DFT results

Ca$_{4}$F$_{5}$H$_{3}$ in P-43m, no. 215 / TM / volume 13.4 Å3/atom
As$_{5}$Ga$_{4}$In$_{4}$P$_{3}$ in P3m1, no. 156, Se incorporated on the P sublattice (SeP) (next to 3 Ga and 1 In), sublattice concentration 1/9 / r²SCAN / unit-cell edge length a 4.120 Å / cell parameter along the c axis 27.06 Å / average bond length at the dopant site (4 nearest neighbors) 2.684 Å / ΔV/V (per-atom volumes) 1.147 %